At the r2SCAN+rVV10 level, tetragonal Tl3Au2Br7 in I4/mmm, tetragonal shows a dNN(Au–Br) of 2.63 Å and a dNN(Tl–Br) of 3.17 Å.
According to r2SCAN+U+rVV10, monoclinic MnAl2I2Br6 in C2/m, monoclinic has an E_form of -1.13 eV/atom.